Simulation summary

zinc-blende AlP, interstitial Ta atom (Ta_{i}) / HSE06 (remark: a lower state may be missing; this method missed its lab check) / max. stable charge state q: 2 e / minimum stable charge state: 0.00 e
gaseous WSCl, name: chlorosulfidotungsten / B2GP-PLYP-D3(BJ)//ωB97X-D3(BJ) (remark: not checked against measurements; a ground state's spin is unsure) / EA_ad: 2.10 eV / E(neutral) − E(anion) at the anion's equilibrium geometry: 2.21 eV
a parallel bilayer of H-MoTe2 sliding from AbA BcB to AbA CaC stacking, under a vertical pressure of 4 GPa, sites lettered from the bottom, anions in capitals / optB86b-vdW (remark: the same calculation in r2SCAN+rVV10 missed its lab check; sensitive to the choice of valence shells) / Frenkel–Kontorova soliton width for a shear wall: 2.01 nm
reaction 3/2 [RhCl(CO)2]2(g) + 11/2 SiH3N(CH3)2(g) → Rh3Si4(s) + 11/2 CH3NCH2(g) + 3/2 SiCl2(g) + 6 CO(g) + 11 H2(g) / rev-vdW-DF2 (remark: this method missed its lab check, putting depositions too far uphill) / ΔEel for the reaction: 7.01 eV / free energy change of the reaction at 200 °C, 1 bar of each gas: -5.12 eV / free energy change of the reaction at 300 °C, 1 bar of each gas: -7.28 eV / free energy change of the reaction at 400 °C, 1 bar of each gas: -9.46 eV
AlN (wurtzite), In content 33.3% of cation sites, (0001) film at -2% biaxial strain, one quasi-random Al32In16N48 cell, uniform polarization reversal through the layered hexagonal structure / HSE06 on r2SCAN+rVV10 geometries / theoretical band gap (at the transition state): 2.9 eV
(111) face of bare silver, ordered monolayer of the thiol C6H5F9S (R-SH → RS* + ½ H2, R = 1H,1H,2H,2H-perfluorohexyl), 2.78 molecules per nm², 1 per cell / BEEF-vdW on rev-vdW-DF2 geometries (remark: this kind of calculation missed its lab check; without the metal adatoms that real thiolates bind; such changes were mostly too negative) / Φ_coated − Φ_uncoated: 0.52 eV
the gas-phase reaction LaCl3(NHMe2) → LaCl3 + HNMe2 / PBE0-D3(BJ) / length of the La-N bond to the dissociating ligand before dissociation: 2.578 angstrom / total Wiberg-Mayer bond index to the leaving ligand: 0.41 / relaxed force constant of the dissociating bond: 80 N/m / atoms-in-molecules (AIM) charge on the leaving ligand in the reactant: 0.10 e / vertical bond dissociation energy, electronic energy only: 146 kJ/mol
amorphous In-Ga oxide (In:Ga = 2:1), Ga atom (with a share of the trapped electrons; neighbours O at 1.86, 1.91 and 1.96 Å; nearest metal In at 3.05 Å; 1.78 Å from the defect) at an O vacancy (charge 0; the missing O was bonded to 1 In and 2 Ga; nearest metals In at 1.7 Å, Ga at 1.8 Å, Ga at 2.5 Å, Ga at 3.3 Å and In at 3.4 Å) / r2SCAN (remark: a learned potential made the glass; includes a lasting rearrangement of the glass) / sphere-projected s population difference for the same atom (defective minus defect-free): 0.10
amorphous oxide with a metal composition of In:Ga:Zn = 4:1:1, O atom (bonded to 3 In; 3.09 Å from the defect) at an O vacancy holding one H (charge +1; as H on metal; the missing O was bonded to 3 In and 1 Zn; nearest metals Zn at 1.9 Å, In at 2.1 Å, In at 2.2 Å, In at 2.4 Å and In at 3.6 Å) / LAK on r2SCAN geometries (remark: such values missed their lab check; a learned potential made the glass) / ¹⁷O C_Q: 4.55 MHz
a-Ga2O3, Ga atom (bonded to 5 O; 2.35 Å from the defect) at interstitial H (charge +1; as a hydroxyl; nearest metals Ga at 2.3 Å, Ga at 2.6 Å, Ga at 2.7 Å, Ga at 2.8 Å and Ga at 2.9 Å) / r2SCAN (remark: such values missed their lab check; a learned potential made the glass; includes a lasting rearrangement of the glass) / ⁷¹Ga quadrupole coupling constant (C_Q): 16.2 MHz / EFG asymmetry parameter η: 0.78
clean (111) surface of copper, surface Cu atom (bonded to H and 9 Cu, and to Si of the adsorbate; 0.1 Å above the adsorbate-free surface's top heavy atom; one of 4 alike) beside intact adsorbed trisilylamine, coverage 1.14 per nm² / r2SCAN ΔSCF on r2SCAN+rVV10 geometries (remark: its lab check passed, but had no case like this) / Cu 2p3/2 binding energy (referenced to the Fermi level, calibrated to one measured line): 933.31 eV / ΔEB(Cu 2p3/2) relative to the substrate line: 0.51 eV / Cu 2p3/2 BE shift from the substrate line (initial-state part only): 0.68 eV / final-state (screening) contribution to the Cu 2p3/2 binding energy shift from the substrate line: -0.17 eV
Cl-covered GaAs(110) at a coverage of 17.7 Cl atoms/nm², starting from the clean surface, 1.35 nm² cell / RPBE//r2SCAN+rVV10 (remark: a rebuilt layer, which a real surface needn't reach; r2SCAN+rVV10 missed its lab check on level shifts) / surface-modification-induced change in vacuum level relative to the electrostatic potential at the slab center: 1.29 eV
germanium (100) surface in the 2×1 reconstruction with one hydrogen atom at each end of every dimer, etch step (*Ge)2(*GeH)GeH + H2O(g) + H2O(g) → (*Ge)2GeH(OH) + *GeH2 + H2O(g) (H2O breaking the Ge-Ge dimer bond, with a second H2O as the proton's relay), 1.28 nm² cell / r2SCAN+rVV10 (remark: its k-points omit Γ, so the gap may be too wide) / slab HOMO energy vs. vacuum before the reaction step: -4.92 eV / position of the slab's lowest empty level prior to reaction, with the vacuum level set to zero: -3.54 eV / vacuum-referenced energy of the slab's highest occupied state after reaction and desorption of any volatile product: -4.80 eV / lowest unoccupied orbital energy ε_LUMO of the slab relative to E_vac (post-step, any volatile product removed): -3.31 eV
reaction Ir(MeCp)* + O* → Ir* + cyclo[C(CH3)(O)CHCHCHCH]* on Ir(211) / harmonic transition-state theory on rev-vdW-DF2 (remark: this method missed its lab check on barriers; the saddle is only one stage's, and another may be higher; the barrier may be too low, as DFT didn't follow the whole path; DFT didn't follow the whole path) / log10 of the forward rate constant in s⁻¹ at 200 °C, per site at unit coverages: -22.6 / log10 of the forward rate constant in s⁻¹ at 300 °C, per site at unit coverages: -16.6 / log10 of the forward rate constant in s⁻¹ at 400 °C, per site at unit coverages: -12.3 / log10 of the reverse rate constant in s⁻¹ at 300 °C, per site at unit coverages: -7.3
amorphous Ga-Zn oxide (Ga:Zn = 1:2), hydroxyl's O at interstitial H (charge +1) / LAK ΔSCF on r2SCAN geometries (remark: a learned potential made the glass; most sites include a lasting rearrangement of the glass) / O 1s binding energy shift scatter (1σ, 8 sites): 0.56 eV
Al(N(CH3)2)Br2* → AlBr2* + N(CH3)2* on the Al-terminated Al3Ti(110) surface / harmonic transition-state theory on optB88-vdW//rev-vdW-DF2 (remark: the same calculation in rev-vdW-DF2 missed its lab check on barriers) / log10 of the forward rate constant in s⁻¹ at 200 °C: 4.2 / log10 of the forward rate constant in s⁻¹ at 300 °C: 5.8 / log10 of the forward rate constant in s⁻¹ at 400 °C: 7.0 / log10 of the reverse rate constant in s⁻¹ at 300 °C, per site at unit coverages: 7.8 / log10 of the reactive sticking probability at 300 °C: 0.0